Calculated properties

Crystal	Case	Method	Remark	Result
MoSi2 thermal ALD using MoBr4 first, Si2Cl6 second and H2 third, on the Mo/Si-terminated tetragonal MoSi2(110) substrate	doses: 10 Pa for 2 s then 100 Pa for 10 s then 100 Pa for 10 s, with 5 s purges	a mean-field microkinetic model on optB88-vdW//rev-vdW-DF2 (worse than guessing on published processes)	this model missed its lab check; growth from the precursor alone may be false; some by-products' volatility is assumed; self-limited growth	net Mo growth per cycle (200 °C) 0.88 atoms/nm²; net Si growth per cycle (200 °C) 1.8 atoms/nm²; net Mo growth per cycle (300 °C) 12 atoms/nm²; net Si growth per cycle (300 °C) 25 atoms/nm²
thermal ALD of Mo on Mo(110) from Mo(CO)6, then (CH3)2NNH2	doses: 10 Pa for 2 s then 100 Pa for 10 s, with 5 s purges	a mean-field microkinetic model on RPBE//rev-vdW-DF2 (worse than guessing on published processes)	this model missed its lab check; the model has no sink for the precursor's carbon, so any that stays limits growth; saturation is unsure, as dense layers rebuild the surface; unlimited, CVD-like growth from an endless supply of gas, with solid C favoured; the precursor alone deposits more if its residues can form a compound; not yet steady	net Mo growth per cycle (200 °C) 6.7 atoms/nm²
thermal ALD of Mo5Si3 on Si-terminated Mo5Si3(110) from MoF5, then SiCl4, then H2	doses: 10 Pa for 2 s then 100 Pa for 10 s then 100 Pa for 10 s, with 5 s purges	a mean-field microkinetic model on RPBE//rev-vdW-DF2 (worse than guessing on published processes)	this model missed its lab check; growth from the precursor alone may be false; saturation is unsure, as dense layers rebuild the surface; no growth of Mo5Si3; that may be false, as this functional puts deposition too far uphill	net Mo growth per cycle (400 °C) -0.021 atoms/nm²; net Si growth per cycle (400 °C) -0.013 atoms/nm²
Mo(C6H6)2/H2/NH3 thermal ALD of Mo2N on Mo/N-terminated β-Mo2N(001)	doses: 10 Pa for 2 s then 100 Pa for 10 s then 100 Pa for 10 s, with 5 s purges	a mean-field microkinetic model on optB88-vdW//rev-vdW-DF2 (worse than guessing on published processes)	this model missed its lab check; the model lacks some of a nitride's states, so a lack of growth may be false; the model has no sink for the precursor's carbon, so any that stays limits growth; saturation is unsure, as dense layers rebuild the surface; no growth of Mo2N, with solid C favoured; that may be false, as this functional puts deposition too far uphill; the lack of growth may be false, as a ligand can't leave in the model	net Mo growth per cycle (200 °C) 0.00 atoms/nm²; net N growth per cycle (200 °C) 0.00 atoms/nm²